Calculated properties

Formula  Symmetry  System  Method  Result
orthorhombic RuC2  Pmmn  O_i⁰, periodic cell with 24 atoms  SCAN  DOS within ~0.4 eV of EF 0.452 states/eV per atom
orthorhombic LaSb2As3  Amm2  Sn_As (next to 6 Sb), 8.33% Sn-doped, at a (10-10) biaxial strain of +1.5% (ordered structure's axes)  r2SCAN meta-GGA  DOS within ~0.4 eV of EF 0.370 states/eV per atom
tetragonal Zr3CN2  I4/mmm  B_N, 1/10 substitution  GGA-PBEsol  DOS within ~0.4 eV of EF 0.255 states/eV per atom
dyscrasite (Ag3Sb)  Pmm2  -  GGA-PBEsol  DOS within ~0.4 eV of EF 0.285 states/eV per atom
Mn5Si3-type V5Si3  -  v_Si⁰, periodic cell with 32 atoms  GGA-PBE  DOS within ~0.4 eV of EF 0.912 states/eV per atom
C15 ZrMo2  -  Hf_Zr, 1/8 substitution  r2SCAN meta-GGA  DOS within ~0.4 eV of EF 0.567 states/eV per atom
Hf2TiVSi8  Cm  -  GGA-PBE  DOS within ~0.4 eV of EF 0.395 states/eV per atom
tetragonal Ba3SrAg8As8  I4/mmm  -  GGA-PBE  DOS within ~0.4 eV of EF 0.340 states/eV per atom; excess enthalpy over a mechanical mixture of I4/mmm BaAg2As2 and I4/mmm SrAg2As2 1.492 meV per atom